First-principles data

Formula  Symmetry  System  Theory  Remark  Result
beta-VAg3O4  -  electrons as charge carriers  r²SCAN with spin–orbit coupling  The undoped crystal's own electrons and holes change the coefficient by 10 μV/K or more up to 10¹⁸ per cm³ at 900 K, and the second set's often at heavier doping and lower temperature too. Those values hang on the gap, and on giving electrons and holes the same relaxation time. r2SCAN usually makes a gap too narrow. HSE06 gives these bands a gap of 1.98 eV  Seebeck coefficient at 300 K (doping 1e+18 per cm³) -443 μV/K; Seebeck coefficient at 300 K (doping 1e+19 per cm³) -250 μV/K; Seebeck coefficient at 300 K (doping 1e+20 per cm³) -90 μV/K
Al2TeS4  I4/m  at 600 K  r2SCAN  -  lattice thermal conductivity 3.2 W/(m K); isotopically pure lattice thermal conductivity 3.2 W/(m K); lattice thermal conductivity in 100 nm grains 2.3 W/(m K); lattice thermal diffusivity 1.9 mm²/s; isochoric heat capacity 1.67 MJ/(m³ K); heat capacity weighted anharmonic linewidth percent of frequency 4.1
olivine Mn2GeS4  -  -  r²SCAN and HSE06  -  highest polar longitudinal frequency 438 cm-1
AlRhLu  Pnma  -  r2SCAN  -  plasma energy 3.9 eV; root mean square Fermi speed 0.45 ×10⁶ m/s; states of both spins at Fermi level 0.51 per eV per atom; electron phonon coupling lambda 0.49; transport electron phonon coupling 0.50; phonon energy below which half of the transport coupling lies 12 meV